Computed values

Ag5Cu4 (space group I4/mmm) was studied in EAM (force field), where its shear modulus (Hill average) equals 28.98 GPa, its Young's modulus (Hill average) equals 80.15 GPa, its elastic constant C11 equals 146.7 GPa, its elastic constant C12 equals 81.61 GPa, its elastic constant C13 equals 111.2 GPa and its elastic constant C33 equals 130.0 GPa.
TiPdNi4 intermetallic (space group F-43m) was studied in EAM (force field), where its shear modulus (Hill average) equals 64.94 GPa, its Young's modulus (Hill average) equals 170.6 GPa, its elastic constant C11 equals 224.9 GPa, its elastic constant C12 equals 115.9 GPa, its elastic constant C44 equals 73.01 GPa and its Poisson's ratio (Hill average) equals 0.313.